DFT results

gas-phase reaction Zr(NH2)2(NMe2)2 → Zr(NH2)2(NMe2) + NMe2 / a collision-limit estimate on PBE0-D3(BJ) (remark: not checked against measurements) / log10 of an upper bound on the high-pressure rate constant in s⁻¹ (200 °C): -18.9 / log10 of an upper bound on the high-pressure rate constant in s⁻¹ (300 °C): -12.2 / log10 of an upper bound on the high-pressure rate constant in s⁻¹ (400 °C): -7.6
gas-phase reaction ZnMe(NC4H8) → ZnMe + NC4H8, NC4H8: pyrrolidino / a collision-limit estimate on ωB97M(2)//PBE0-D3(BJ) (remark: not checked against measurements) / log10 of an upper bound on the high-pressure rate constant in s⁻¹ (200 °C): -14.5 / log10 of an upper bound on the high-pressure rate constant in s⁻¹ (300 °C): -8.7 / log10 of an upper bound on the high-pressure rate constant in s⁻¹ (400 °C): -4.7
gas-phase reaction AlH2(NCO) → AlH2 + NCO / a collision-limit estimate on ωB97M-V//PBE0-D3(BJ) (remark: not checked against measurements) / log10 of an upper bound on the high-pressure rate constant in s⁻¹ (200 °C): -39.9 / log10 of an upper bound on the high-pressure rate constant in s⁻¹ (300 °C): -29.7 / log10 of an upper bound on the high-pressure rate constant in s⁻¹ (400 °C): -22.6
gas-phase reaction SbMe2(NMe2) → SbMe2 + NMe2 / a collision-limit estimate on CCSD(T)//PBE0-D3(BJ) (remark: not checked against measurements) / log10 of an upper bound on the high-pressure rate constant in s⁻¹ (200 °C): -5.6 / log10 of an upper bound on the high-pressure rate constant in s⁻¹ (300 °C): -1.4 / log10 of an upper bound on the high-pressure rate constant in s⁻¹ (400 °C): 1.7
gas-phase reaction S(NMe2) → S + NMe2 / a collision-limit estimate on ωB97M-V//PBE0-D3(BJ) (remark: not checked against measurements) / log10 of an upper bound on the high-pressure rate constant in s⁻¹ (200 °C): -18.5 / log10 of an upper bound on the high-pressure rate constant in s⁻¹ (300 °C): -12.3 / log10 of an upper bound on the high-pressure rate constant in s⁻¹ (400 °C): -7.9
gas-phase reaction AlH2Cl → AlH2 + Cl / a collision-limit estimate on CCSD(T)//PBE0-D3(BJ) (remark: not checked against measurements) / log10 of an upper bound on the high-pressure rate constant in s⁻¹ (200 °C): -38.4 / log10 of an upper bound on the high-pressure rate constant in s⁻¹ (300 °C): -28.8 / log10 of an upper bound on the high-pressure rate constant in s⁻¹ (400 °C): -22.1
gas-phase reaction VO(OiPr)3 → V(OiPr)3 + O / a collision-limit estimate on ωB97M-V//PBE0-D3(BJ) (remark: not checked against measurements; the functionals disagree widely) / log10 of an upper bound on the high-pressure rate constant in s⁻¹ (200 °C): -42.6 / log10 of an upper bound on the high-pressure rate constant in s⁻¹ (300 °C): -31.7 / log10 of an upper bound on the high-pressure rate constant in s⁻¹ (400 °C): -24.1
gas-phase reaction BF2(OH) → BF2 + OH / a collision-limit estimate on PBE0-D3(BJ) (remark: not checked against measurements) / log10 of an upper bound on the high-pressure rate constant in s⁻¹ (200 °C): -49.3 / log10 of an upper bound on the high-pressure rate constant in s⁻¹ (300 °C): -37.5 / log10 of an upper bound on the high-pressure rate constant in s⁻¹ (400 °C): -29.2